Calculated properties

Q: What does a mean-field microkinetic model on optB88-vdW//rev-vdW-DF2 (worse than guessing on published processes) give for thermal Rh ALD (Rh(C2H4)2(acac) + H2O2) on Rh(111) (doses: 10 Pa for 2 s then 100 Pa for 10 s, with 5 s purges, acac: acetylacetonate) (remark: this model missed its lab check; the model has no sink for the precursor's carbon, so any that stays limits growth; no growth of Rh, with solid C favoured; that may be false, as this functional puts deposition too far uphill)?
A: The net Rh loading per cycle at T = 100 °C is 0.12 atoms/nm².